First-principles data

RPBE run on diffusion of the Co vacancy along the coincidence interface of B20 CoSi(001) with N-terminated TiN(111), matched at 6:15 surface cells, rotated by 0°, TiN strained by 1.5% and -2.4% (remark: the same calculation in r2SCAN missed its lab check; an idealized interface; not relaxed in its magnetic state; the interface was relaxed in a higher electronic state) finished: migration barrier along [100] = 1.78 eV, migration barrier along [010] = 2.32 eV
r²SCAN run on corundum (Al2O3), oxygen-vacancy-assisted migration of oxygen-site fluorine, path: the lowest for long-range travel, charge +1 (remark: a doubtful electronic state; not checked against measurements) finished: activation barrier for hopping = 4.55 eV
PBEsol run on Pd2Al3 in P-3m1, interstitial Pd (remark: the same calculation in r2SCAN missed its lab check on diffusion in compounds) finished: basal-plane migration energy = 2.08 eV, Q⊥c (formation plus migration), stoichiometric crystal at 300 °C = 2.56 eV
PBEsol run on diffusion of the Si self-interstitial along the coincidence interface of tetragonal MoSi2(110) with β-Si3N4(0001), matched at 3:1 surface cells, rotated by 29.9°, Si3N4 strained by 3.1% and 2.8% (remark: the same calculation in r2SCAN missed its lab check; an idealized interface; may depend on the cell's width) finished: migration barrier along [-111] = 1.76 eV, in-plane diffusion barrier ⊥ [-111] = 1.76 eV, excess migration barrier over bulk for the easiest direction = 1.35 eV, migration barrier in the easiest direction minus the bulk's, plus the segregation energy = -4.77 eV